SevenNet-0+D3(BJ) (machine-learned potential) predicts that C6H6AlIO2 (P-1) (at 1 GPa) has a V/N of 10.8 A^3/atom.
HISS+SOC predicts that calcium lutetium oxide (Ca2Lu2O5) (#123) has a V/N of 15.2 A^3/atom.
DFT (r2SCAN) gives TiPdGeSi (#31) a V/N of 15.2 A^3/atom.
r2SCAN+SOC predicts that Zr2SnC MAX phase (P63/mmc) has a V/N of 18.1 A^3/atom.